Formula; Symmetry; experiment; Method; Calculated band gap Eg [eV]
Al₂EuS₄; Fddd; -; HSE06; 2.94
In₂ZnCu₂S₅; C222₁; -; DD-r2SCANH with spin-orbit coupling; 1.46
gamma-Mg₂GeO₄; -; Mg2GeO4 (spinel, Fd-3m): optical gap = 5.1 eV (film, spectroscopic ellipsometry); G0W0 with spin-orbit coupling; 6.55
Al₂O₃; Pna2₁; Al2O3 (α, R-3c): band gap = 8.8 eV (300 K); HSE06; 7.00
MgCuAgSiS₄; Pc; -; r2SCAN; 2.07
Ga₃LiCs₂F₁₂; R-3m; -; r2SCAN0; 9.58
Mg4AuHg; Pmc21; -; r2SCAN; 0.00
NiCs₂F₆; Fm-3m; -; HSE06; 4.61
TiNb5; Cmmm; -; r2SCAN; 0.00
SnCoFe₄; P4/mmm; -; r2SCAN; 0.00
InSc₂C; P6₃/mmc; -; r2SCAN+rVV10; 0.00
CdCu₂SiS₄; Pmn2₁; band gap = 2.45 eV (orthorhombic); r2SCAN; 1.43